DFT results

formula; symmetry; theory; formation energy [eV/atom]
LaO6Sr2U; P21/c, no. 14; r2SCAN+U; -3.54
Ag2Ba6Rh; P21/c, no. 14; r²SCAN; -0.22
CoInPdZr; F-43m, no. 216; r²SCAN; -0.52
Al3H12LiMg; P21/c, no. 14; r²SCAN; -0.13
Co7Pd; Fm-3m, no. 225; r²SCAN; 0.06
AsCaCo2Ge; I4mm, no. 107; r²SCAN; -0.51
In4NiPdSr2; Amm2, no. 38; r²SCAN; -0.56
Bi5Sr8Te; I-4, no. 82; r2SCAN+rVV10; -1.25